First-principles data

formula	space group	theory	result
Rh3IrPt4	C2/m	r²SCAN	resistivity times mean free path along worst axis 4.83 ×10⁻¹⁶ Ω m²
SrPdPtIn2	P4/nmm	r²SCAN	resistivity times mean free path along worst axis 30.0 ×10⁻¹⁶ Ω m²
CaLaRh4Sn2	P-6m2	r²SCAN	resistivity times mean free path along worst axis 27.3 ×10⁻¹⁶ Ω m²
BaNi2InSn	P4/nmm	r²SCAN	resistivity times mean free path along worst axis 25.7 ×10⁻¹⁶ Ω m²
Sr2RuPt3Ge4	P-4m2	r²SCAN	resistivity times mean free path along worst axis 41.0 ×10⁻¹⁶ Ω m²
Ti2MnGe2	P4/mbm	r²SCAN	resistivity times mean free path along worst axis 18.5 ×10⁻¹⁶ Ω m²; spin polarisation of current 23 %
Rh3Pt3B2	Cmcm	r²SCAN	resistivity times mean free path along worst axis 21.9 ×10⁻¹⁶ Ω m²
InGa5Sn	P4/mmm	r²SCAN	resistivity times mean free path along worst axis 8.45 ×10⁻¹⁶ Ω m²
Ta2Nb2Pd	I4/mmm	r²SCAN	resistivity times mean free path along worst axis 15.4 ×10⁻¹⁶ Ω m²
MnGaAl3	Imma	r²SCAN	resistivity times mean free path along worst axis 31.6 ×10⁻¹⁶ Ω m²
SrCa2LaCo	P4/mmm	r²SCAN	resistivity times mean free path along worst axis 50.4 ×10⁻¹⁶ Ω m²; spin polarisation of current -9 %
ordered Ba0.5Sr0.5Rh2Sn	P-6m2	r²SCAN	resistivity times mean free path along worst axis 65.8 ×10⁻¹⁶ Ω m²